SrPbSO$_{6}$ (space group P312) | LDA | elastic tensor component C$_{33}$ 117.6 GPa | elastic tensor component C$_{44}$ 43.78 GPa | Hill-averaged Poisson ratio 0.318 | longitudinal wave velocity of the polycrystalline aggregate 5.300 km s⁻¹ | v$_{t}$ (polycrystal) 2.736 km s⁻¹ | Debye temperature from elastic wave velocities 388.8 K
In$_{4}$NP$_{2}$As (space group Pmm2) | r²SCAN | atomic volume 23.4 Å^3/atom
AuGaSeS (space group C2) | GGA-PBEsol | bulk modulus B 32 GPa
ordered Mg$_{0.5}$Hg$_{0.5}$C$_{2}$N$_{2}$S$_{2}$ (space group I$\bar{4}$), at the lattice parameters of CdHgC$_{4}$N$_{4}$S$_{4}$ | r²SCAN (remark: without LO-TO splitting) | ω$_{max}$(Γ) 2198 cm⁻¹
cubic Ba2LaPdO6 (space group No. 225) | GGA-PBEsol (remark: without LO-TO splitting) | ω$_{max}$(Γ) 700 cm⁻¹
Ca3Sn2PbSe6 (space group C2/m) | PBEsol0 (remark: doubtful: it includes the strain energy of another functional's geometry) | ΔE$_{mix}$ vs. P4/mmm CaPbSe$_{2}$ and P4/mmm CaSnSe$_{2}$ 0.664 meV per atom
Zr$_{2}$Pd$_{2}$AlSb (space group I$\bar{4}$2d) | GGA-PBEsol | Debye temperature from elastic wave velocities 344.4 K
MgLuScIn (space group F-43m) | r²SCAN | atomic volume 23.5 Å^3/atom